First-principles data

I-4 Zr3Te(110) on F-43m AlAs(110)
functional: r2SCAN+rVV10 with HSE06 band edges
remark: this method failed a lab check: a barrier's change between two metals on one substrate
n-type Schottky barrier: 0.413 eV
p-type Schottky barrier: 1.57 eV

KTbS2(0001) (R-3m) covered by MgCl2(0001) (P-3m1), fit 2
functional: r2SCAN+rVV10
ideal work of separation: 0.136 J/m^2
shortest film–substrate distance: 3.10 Å
interfacial dipole shift: 0.215 eV

Cu(Si) alloy at 600 K
functional: DFT-r2SCAN
ΔG_seg at grain boundaries: -0.415 eV
minimum segregation energy: -0.515 eV
solute-induced volume change ΔV per solute atom: 0.768 Å³

AgLaOS(102) (P4/nmm) covered by LaS(100) (Fm-3m)
functional: r2SCAN+rVV10
remark: this method failed a lab check: work of separation
ideal work of separation: 1.20 J/m^2

I41/a SrWO4(001) on Cm AlGa3N4(010) [wurtzite (11-20)]
functional: r2SCAN+rVV10
ideal work of separation: 1.77 J/m^2
shortest film–substrate distance: 1.80 Å
interfacial dipole shift: -0.232 eV

Fm-3m TaN(100) on Fd-3m Si(100)
functional: r2SCAN+rVV10 with HSE06 band edges
remark: this method failed a lab check: a barrier's change between two metals on one substrate
n-type Schottky barrier: 0.692 eV
p-type Schottky barrier: 0.424 eV

Mg2SiO4(101) (Pnma) covered by ScAl3(100) (Pm-3m)
functional: r2SCAN+rVV10
remark: this method failed a lab check: work of separation
ideal work of separation: 1.40 J/m^2

I41/a NbO2(100) on P63/mmc MoTe2(0001)
functional: r2SCAN+rVV10
ideal work of separation: 0.352 J/m^2
shortest film–substrate distance: 3.24 Å
interfacial dipole shift: -0.504 eV

P4/mmm TiAl(001) on R-3c LaAlO3(01-12), fit 3
functional: r2SCAN+rVV10
shortest film–substrate distance: 2.06 Å

C(111) (Fd-3m) covered by Zr(0001) (P63/mmc)
functional: r2SCAN+rVV10
shortest film–substrate distance: 2.24 Å

BaTiO3(100) (P4mm) covered by Hf(0001) (P63/mmc)
functional: r2SCAN+rVV10
remark: this method failed a lab check: work of separation
ideal work of separation: 3.18 J/m^2

P21/c ZrO2(11-1) on Pmn21 Ag3PS4(100), fit 2
functional: r2SCAN+rVV10 with HSE06 band edges
VBM of the film relative to the substrate: -1.44 eV
CBM of the film relative to the substrate: 1.46 eV

Ta3N5(001) (Cmcm) covered by PbTi3O7(100) (P21/m)
functional: r2SCAN+rVV10
ideal work of separation: 1.60 J/m^2
shortest film–substrate distance: 2.03 Å
interfacial dipole shift: -1.64 eV

GaN(10-10) (P63mc) covered by Al(100) (Fm-3m)
functional: r2SCAN+rVV10
shortest film–substrate distance: 1.90 Å
interfacial dipole shift: -0.0519 eV

LaAlO3(110) (Pm-3m) covered by BN(110) (F-43m)
functional: r2SCAN+rVV10
ideal work of separation: 1.90 J/m^2
shortest film–substrate distance: 1.49 Å
interfacial dipole shift: 2.39 eV

Immm Nb3B4(011) on Pnnm FeSe2(010)
functional: r2SCAN+rVV10
shortest film–substrate distance: 2.49 Å
interfacial dipole shift: -0.791 eV

C(100) (Fd-3m)/Ba2ZnSb2(010) (Ibam)
functional: r2SCAN+rVV10 with HSE06 band edges
VBM of the film relative to the substrate: -1.06 eV
CBM of the film relative to the substrate: 3.63 eV

P63/mmc Cr2AlC(0001) on P4/nmm ThOS(001)
functional: r2SCAN+rVV10
remark: this method failed a lab check: work of separation
ideal work of separation: 2.44 J/m^2

BaMoO4(001) (I41/a) covered by Al(100) (Fm-3m)
functional: r2SCAN+rVV10
shortest film–substrate distance: 1.87 Å
interfacial dipole shift: 1.19 eV

Sn2S3(001) (Pnma) covered by FeSe2(010) (Pnnm)
functional: r2SCAN+rVV10
ideal work of separation: 0.328 J/m^2
shortest film–substrate distance: 2.45 Å
interfacial dipole shift: 0.343 eV

Ag3PO4(110) (P-43n)/CoAl2O4(110) (Fd-3m)
functional: r2SCAN+rVV10 with HSE06 band edges
VBM of the film relative to the substrate: -0.0396 eV
CBM of the film relative to the substrate: -3.36 eV

Yb contact to BAs(110)
functional: r2SCAN with HSE06 band edges
remark: this method failed a lab check: a barrier's change between two contacts on one III–V crystal; this method failed a lab check: a barrier's change between two nitrides or other such compounds on Si or Ge
n-type Schottky barrier: 1.38 eV
p-type Schottky barrier: 0.381 eV

InP(111)A (F-43m) covered by Cr2O3(0001) (R-3c), fit 2
functional: r2SCAN+rVV10
ideal work of separation: 1.47 J/m^2
shortest film–substrate distance: 2.29 Å
interfacial dipole shift: -1.18 eV

KTaO3/K0.5Na0.5Ta0.25Sb0.75O3 on SrTiO3(001)
functional: a dielectric-dependent hybrid with spin–orbit coupling
VBM of the first layer relative to the second layer: 0.415 eV
calculated E_g(first layer): 3.85 eV
calculated E_g(second layer): 3.97 eV